{"formula": "Ta4Ir(100) surface", "sg": "I4/m", "case": "film thickness 3.6 Å", "xc": "r²SCAN", "average nearest-neighbor distance [Å]": 2.658, "vertical distance between the film's topmost and bottommost nuclei [Å]": 2.277, "smallest interatomic separation [Å]": 2.624}
{"formula": "Ca2Pd6Ga(001) surface", "sg": "C2/m", "case": "film thickness 17.6 Å", "xc": "r²SCAN", "average nearest-neighbor distance [Å]": 2.589, "vertical distance between the film's topmost and bottommost nuclei [Å]": 15.49, "smallest interatomic separation [Å]": 2.457}
{"formula": "LaPdSn", "sg": "Pnma", "case": "(001) surface, 7.9 Å film", "xc": "r²SCAN", "average nearest-neighbor distance [Å]": 2.775, "vertical distance between the film's topmost and bottommost nuclei [Å]": 6.635, "smallest interatomic separation [Å]": 2.652}
{"formula": "MoRhP(010) surface", "sg": "Pnma", "case": "film thickness 7.8 Å", "xc": "r²SCAN", "average nearest-neighbor distance [Å]": 2.353, "vertical distance between the film's topmost and bottommost nuclei [Å]": 5.845, "smallest interatomic separation [Å]": 2.338}
{"formula": "Mn6Co5Ga(010) surface", "sg": "Cmmm", "case": "film thickness 6.0 Å", "xc": "r²SCAN", "average nearest-neighbor distance [Å]": 2.502, "vertical distance between the film's topmost and bottommost nuclei [Å]": 4.133, "smallest interatomic separation [Å]": 2.481}
{"formula": "Rb2ZrCl4Br2", "sg": "C2/m", "case": "(010) surface, 7.2 Å film", "xc": "HSE06", "average nearest-neighbor distance [Å]": 2.730, "vertical distance between the film's topmost and bottommost nuclei [Å]": 6.923, "smallest interatomic separation [Å]": 2.429}
{"formula": "YGeS(101) surface", "sg": "P4/nmm", "case": "film thickness 17.2 Å", "xc": "r²SCAN", "average nearest-neighbor distance [Å]": 2.660, "vertical distance between the film's topmost and bottommost nuclei [Å]": 16.80, "smallest interatomic separation [Å]": 2.493}
{"formula": "Mn2Pd3Au6(001) surface", "sg": "C2/m", "case": "film thickness 9.8 Å", "xc": "PBEsol", "average nearest-neighbor distance [Å]": 2.761, "vertical distance between the film's topmost and bottommost nuclei [Å]": 8.794, "smallest interatomic separation [Å]": 2.714}
{"formula": "ThCuPO(100) surface", "sg": "P4/nmm", "case": "film thickness 11.6 Å", "xc": "r²SCAN", "average nearest-neighbor distance [Å]": 2.299, "vertical distance between the film's topmost and bottommost nuclei [Å]": 9.972, "smallest interatomic separation [Å]": 2.252}
{"formula": "NbCoGe(001) surface", "sg": "Pnma", "case": "film thickness 10.6 Å", "xc": "r²SCAN", "average nearest-neighbor distance [Å]": 2.437, "vertical distance between the film's topmost and bottommost nuclei [Å]": 9.164, "smallest interatomic separation [Å]": 2.295}
{"formula": "BaCoNiP2(100) surface", "sg": "I-4m2", "case": "film thickness 5.7 Å", "xc": "r²SCAN", "average nearest-neighbor distance [Å]": 2.363, "vertical distance between the film's topmost and bottommost nuclei [Å]": 4.345, "smallest interatomic separation [Å]": 2.077}
{"formula": "GaS", "sg": "Pnnm", "case": "(100) surface, 10.4 Å film", "xc": "r²SCAN", "average nearest-neighbor distance [Å]": 2.342, "vertical distance between the film's topmost and bottommost nuclei [Å]": 8.047, "smallest interatomic separation [Å]": 2.313}